Simulation summary

| Compound | System | Theory | Remark | Result |
|---|---|---|---|---|
| amorphous InGaZnO4 of low density (5.24 g/cm³) | Zn atom (bonded to 3 O and 1 H; to 4 O without the defect; 1.72 Å from the defect) at an O vacancy holding one H (charge -1; as H on metal; the missing O was bonded to 1 In, 1 Ga and 1 Zn; nearest metals Ga at 1.7 Å, Zn at 1.9 Å, Zn at 2.9 Å, In at 3.2 Å and In at 3.6 Å) | LAK on r2SCAN geometries | such values missed their lab check; a learned potential made the glass; it may ionize in a larger cell; metals trap two of the electrons, and in HSE06 such forms are almost never as stable as charge +1 | ⁶⁷Zn quadrupolar coupling constant C_Q 26.1 MHz |
| *PF$_{2}$O → *PF$_{2}$ + *O over Mo(110) | - | r2SCAN+rVV10//rev-vdW-DF2 | not checked against measurements | reaction energy at infinite separation of the adsorbed species -0.84 eV |
| surface-chlorinated monoclinic HfO$_{2}$(-111) (Cl coverage: 9.2 atoms/nm²) | reaction Hf(Me2amd)2* + 2 Cl* → Hf vacancy + HfCl2(Me2amd)2(g) (Me2amd = N,N'-dimethylacetamidinate) at a top Hf atom (originally bonded to 4 O and 3 Cl), simulation cell with a 1.31 nm² cross-section parallel to the surface | HSE06-D3(BJ)//r2SCAN+rVV10 | not checked against measurements; includes the strain of a crowded layer; may include a rearrangement of the surface | desorption energy of the etching product 2.37 eV |
| AlN | interstitial silicon atom, q = +2, defect density 1×10²⁰ cm⁻³, without phonon-carrier scattering, orientational average | r2SCAN + T-matrix and Boltzmann transport | this method missed its lab check on dopants that give free carriers; the defect's scattering is probably a little low; rough, as a distortion around the defect is nearly unstable | lattice thermal conductivity reduction at room temperature 66 %; 300 K thermal resistivity rise due to defects 5.6 m K/kW |
| interstitial H in amorphous In-Ga-Zn oxide (In:Ga:Zn = 3:2:1) | 174-atom sample no. 8 | HSE06 + transition-state theory with r2SCAN prefactors | a learned potential made the glass; the activation energy is too high, to judge by measurements | log10 diffusion coefficient (cm²/s) of the defect with charge +1 at T = 100 °C -15.7; log10 diffusion coefficient (cm²/s) of the defect with charge +1 at T = 200 °C -12.7; log10 diffusion coefficient (cm²/s) of the defect with charge +1 at T = 300 °C -10.9; log10 diffusion coefficient (cm²/s) of the defect with charge +1 at T = 400 °C -9.6 |
| tetragonal P42/nmc phase of Hf$_{0.5}$Zr$_{0.5}$O$_{2}$ with Al (12.5% of cation sites) and Ce (6.25% of cation sites), charge-balanced by vacancies on 3.12% of the O sublattice | stress-free, Hf$_{13}$Zr$_{13}$Al$_{4}$Ce$_{2}$O$_{62}$ SQS supercell, one configuration | r2SCAN | not checked against measurements; the tetragonal cell is distorted, and is tetragonal only on average | smallest of the three pseudocubic lattice parameters 5.082 Å; middle pseudocubic lattice parameter 5.087 Å; longest edge of the pseudocubic cell 5.224 Å |
| second intermediate (Int2) for OH⁻ attack on GeH(OH)$_{2}$-SiH$_{3}$ (a cluster representing SiGe) leading to Ge–Si bond rupture in water | 3 further explicit waters, etchant at 1 mol/L, associative path; at this point: with the bond broken and a new group on the center | ωB97M-V/SMD//B3LYP-D4 | - | net atomic charge of the germanium centre from intrinsic atomic orbitals 1.47 e; intrinsic atomic orbital (IAO) charge of the departing silicon -0.28 e |
| Hf$_{0.5}$Zr$_{0.5}$O$_{2}$ (polar orthorhombic Pca2₁) doped with Gd on 6.25% of the cation sublattice and charge-balanced by vacancies on 1.56% of O sites | 0 GPa, Hf$_{15}$Zr$_{15}$Gd$_{2}$O$_{63}$ quasirandom supercell, single configuration, single domain, 1-axis on the long axis, 3-axis on the polarization vector as defined from cubic fluorite | PBEsol | not checked against measurements | e33 -1.40 C/m²; e31 -1.29 C/m²; e32 -1.54 C/m²; e15 -0.20 C/m²; e24 0.69 C/m² |